Calculated properties

Calculations on C-site P (next to 1 Si and 3 Ti) in TiSiC2 (space group P3m1, #156) (-1.5% biaxial strain in the (0001) plane (indexed on the ordered cell), 1 in 16) with SevenNet-l3i5 (machine-learned potential) yield a substitution energy of 0.95 eV.
Calculations on Sn-site Sb in AgCuNiSn (space group F-43m, #216) (substitution level 1/8) with PET-OMAD-S (machine-learned potential) yield a substitution energy of 0.33 eV.
Calculations on Sb substituting for Se (next to 3 Ga) in In3GaTe2Se2 (space group P3m1) (1 in 8) with SevenNet-0+D3(BJ) (machine-learned potential) yield a substitution energy of 0.77 eV.
Calculations on Cl-site Se in Na2HCl (space group R-3m, #166) (biaxially strained by -0.8% in the (0001) plane ({111} in cubic notation), substituted fraction 1/7) with PBEsol yield a substitution energy of 3.51 eV.
Calculations on Ti-site Bi in SrTiO3 (space group P4/mmm, #123) (doped at 1 in 8, biaxially strained by -0.75% in the (001) plane) with rSCAN (remark: doubtful: it includes the strain energy of another functional's geometry) yield a substitution energy of 10.08 eV.
With PET-OMAD-S (machine-learned potential), we obtain for P-site Se (next to 3 Ga and 1 In) in In2Ga2P3As (space group R3m, #160) (substitution level 1/12) a substitution energy of -0.28 eV.
Calculations on O-site P in RuO2 (space group P4_2/mnm, #136) (substitution level 1/16) with r2SCAN yield a substitution energy of 3.67 eV.
With PET-OMat-S (machine-learned potential), we obtain for Ge-site Sb in Cu2GeSe3 (space group Cm, #8) (substitution level 1/5) a substitution energy of 0.56 eV.
Calculations on O-site F (next to 1 Si) in sillimanite (Al2SiO5) (substitution level 1/20) with PBEsol yield a substitution energy of 3.65 eV.
With vdW-DF-C09, we obtain for Cu-site Ag (5-fold site) in SrCu2Sb2 (space group Cmme, #67) (substitution level 1/12) (remark: doubtful: it includes the strain energy of another functional's geometry) a substitution energy of 0.12 eV.
Calculations on Ta-site Nb in TaMo (space group Cmmm, #65) (substitution level 1/16) with PET-OMat-S (machine-learned potential) yield a substitution energy of 0.07 eV.
With r2SCAN, we obtain for Se-site Sb in ordered MnS0.5Se0.5 (space group R-3m, #166) (substitution level 1/7) (remark: doubtful: it includes the strain energy of another functional's geometry) a substitution energy of 3.68 eV.
Calculations on O-site S (site 2 of 6) in ordered Ga1.5Al0.5O3 (space group Cm, #8) (substitution level 1/18) with PBE yield a substitution energy of 4.14 eV.
With PBE, we obtain for a Pd substitutional in fcc Ag (substitution level 1/27) (remark: doubtful) a substitution energy of -0.38 eV.
Calculations on In-site Si in HgInGaTe4 (space group I-4, #82) (substitution level 1/5) with PBE (remark: doubtful) yield a substitution energy of 1.28 eV.
With PBE, we obtain for Hf-site Sc in rocksalt HfN (space group Fm-3m, #225) (substitution level 1/27) a substitution energy of -0.89 eV.
Calculations on Pt-site In (next to 3 S, 1 Se and 2 Te) in Pt3TeS3Se2 (space group Cm, #8) (substitution level 1/9) with PBE (remark: doubtful: it includes the strain energy of another functional's geometry) yield a substitution energy of 0.15 eV.
With vdW-DF2, we obtain for Fe-site La in rhombohedral BiFeO3 (space group R3c, #161) (substitution level 1/6) (remark: doubtful: it includes the strain energy of another functional's geometry) a substitution energy of -3.95 eV.
Calculations on Al-site Hg in CuAlTe2 (space group I-42d, #122) (substitution level 1/8) with PET-OMAD-S (machine-learned potential) yield a substitution energy of 0.79 eV.
With PBE, we obtain for Ge-site As (next to 3 Ir and 6 Pd) in IrPdGe (space group P31m, #157) (substitution level 1/9) a substitution energy of 0.09 eV.
With PBEsol, we obtain for Nb-site Sc in NbMoSe3Te (space group P3m1, #156) (substitution level 1/4) (remark: doubtful: it includes the strain energy of another functional's geometry) a substitution energy of -0.74 eV.
Calculations on C-site N (next to 3 Mo and 3 Nb) in NbWMoC3 (space group P3m1, #156) (substitution level 1/12) with PBE yield a substitution energy of -1.70 eV.
Calculations on Hg-site Ag (site 1 of 4) in ordered HgSe0.75Te0.25 (space group P3m1, #156) (substitution level 1/16) with r2SCAN yield a substitution energy of 0.38 eV.
Calculations on Bi substituting for Se in SnWS3Se (space group P3m1) (under -1% of biaxial strain in the (0001) plane, 1 in 4) with r2SCAN+rVV10 (remark: doubtful: it includes the strain energy of another functional's geometry) yield a substitution energy of 2.34 eV.